Simulation summary

Ga on Ba's site in rhombohedral BaTiO3 (space group R3m) (with the pure elements as reservoirs) was studied in HSE06 (remark: not checked against measurements), where its defect formation enthalpy with the Fermi energy at midgap equals 4.43 eV, its lowest-formation-energy charge state at midgap equals 1 e, its E_f(q = +1, E_F = E_VBM) equals 2.29 eV and its E_f(q = -1, E_F = E_VBM) equals 8.39 eV.
Within HSE06, the Mg_{Zn} defect in ZnO (using elemental reference phases for the atomic chemical potentials) (remark: not checked against measurements) is found to have a defect formation enthalpy with the Fermi energy at midgap of -2.35 eV, a lowest-formation-energy charge state at midgap of 0.00 e and an E_f(q = 0, E_F = E_VBM) of -2.35 eV.
Within HSE06, the Pd_{i} defect in monoclinic ZrO2 (using elemental reference phases for the atomic chemical potentials) (remark: a lower state may be missing; a hybrid suits this metal reservoir poorly; not checked against measurements) is found to have a defect formation enthalpy with the Fermi energy at midgap of 2.77 eV, a lowest-formation-energy charge state at midgap of 2 e, an E_f(q = +4, E_F = E_VBM) of -3.25 eV, an E_f(q = +2, E_F = E_VBM) of -2.50 eV, an E_f(q = +1, E_F = E_VBM) of 0.60 eV and an E_f(q = 0, E_F = E_VBM) of 3.73 eV.
The B_{Ta} defect in ferroelectric LiTaO3 (using elemental reference phases for the atomic chemical potentials) was studied in r2SCAN with HSE06 band edges (remark: not checked against measurements), where its defect formation enthalpy with the Fermi energy at midgap equals 5.67 eV and its lowest-formation-energy charge state at midgap equals -2 e.
Pd on Ga's site in zinc-blende GaAs (space group F-43m) (with the pure elements as reservoirs) was studied in HSE06 (remark: a lower state may be missing; a hybrid suits this metal reservoir poorly; not checked against measurements), where its defect formation enthalpy with the Fermi energy at midgap equals 1.69 eV, its lowest-formation-energy charge state at midgap equals -1 e, its E_f(q = 0, E_F = E_VBM) equals 1.77 eV and its E_f(q = -1, E_F = E_VBM) equals 2.37 eV.
The Cu_{i} defect in MgO (using elemental reference phases for the atomic chemical potentials) was studied in rev-vdW-DF2 with HSE06 band edges (remark: a lower state may be missing; not checked against measurements), where its defect formation enthalpy with the Fermi energy at midgap equals 6.95 eV and its lowest-formation-energy charge state at midgap equals 1 e.
The Na_{i} defect in 4H-SiC (using elemental reference phases for the atomic chemical potentials) was studied in r2SCAN with HSE06 band edges (remark: a lower state may be missing; not checked against measurements), where its defect formation enthalpy with the Fermi energy at midgap equals 5.48 eV and its lowest-formation-energy charge state at midgap equals 1 e.
Within r2SCAN with HSE06 band edges, the Zn_{i} defect in rutile SnO2 (using elemental reference phases for the atomic chemical potentials) (remark: a lower state may be missing; not checked against measurements) is found to have a defect formation enthalpy with the Fermi energy at midgap of -1.11 eV and a lowest-formation-energy charge state at midgap of 2 e.